compound  symmetry  system  method  remark  result
tetragonal BaTiO3  -  nitrogen atom occupying an oxygen lattice site, on the 2c site with 2 Ti neighbours at a mean 1.99 Å  hybrid DFT (HSE06)  the perfect host is probably unstable at 0 K  shortest N–O separation, defect charge +2 1.34 Å; Δr(N) from the lattice site, q = +2 0.21 Å; shortest N–Ti separation, defect charge -1 1.86 Å; Δr(N) from the lattice site, q = -1 0.03 Å
rhombohedral LiNbO3  R3c  interstitial nitrogen atom  DD-RSH-CAM  this charge state isn't settled  shortest N–O separation, defect charge +5 1.22 Å; shortest N–O separation, defect charge +2 1.33 Å; shortest N–O separation, defect charge 0 1.28 Å; shortest N–O separation, defect charge -1 1.41 Å; shortest N–Nb separation, defect charge -3 2.06 Å
baddeleyite-type HfO2  -  nitrogen atom occupying an oxygen lattice site, on the 4e site with 3 Hf + 1 O neighbours at a mean 2.19 Å  DD-RSH-CAM  -  shortest N–O separation, defect charge +5 1.23 Å; Δr(N) from the lattice site, q = +5 1.17 Å; shortest N–O separation, defect charge +4 1.30 Å; Δr(N) from the lattice site, q = +4 1.05 Å; shortest N–O separation, defect charge +3 1.24 Å; Δr(N) from the lattice site, q = +3 0.93 Å
m-ZrO2  -  nitrogen atom occupying an oxygen lattice site, on the 4e site with 3 Zr + 1 O neighbours at a mean 2.21 Å  DFT (r2SCAN)  -  shortest N–O separation, defect charge +2 1.38 Å; Δr(N) from the lattice site, q = +2 0.68 Å
HfZrO4  P-1  N on O's site, an ordered alloy, on the 2i site with 1 Hf + 2 Zr + 1 O neighbours at a mean 2.20 Å  DD-RSH-CAM  -  shortest N–O separation, defect charge +5 1.22 Å; Δr(N) from the lattice site, q = +5 2.14 Å; shortest N–O separation, defect charge +4 1.33 Å; Δr(N) from the lattice site, q = +4 2.11 Å; shortest N–O separation, defect charge +2 1.38 Å; Δr(N) from the lattice site, q = +2 0.95 Å
cubic perovskite SrTiO3  -  nitrogen atom occupying an oxygen lattice site  DFT (r2SCAN)  -  shortest N–O separation, defect charge +3 1.28 Å; Δr(N) from the lattice site, q = +3 0.34 Å; shortest N–O separation, defect charge +2 1.36 Å; Δr(N) from the lattice site, q = +2 0.11 Å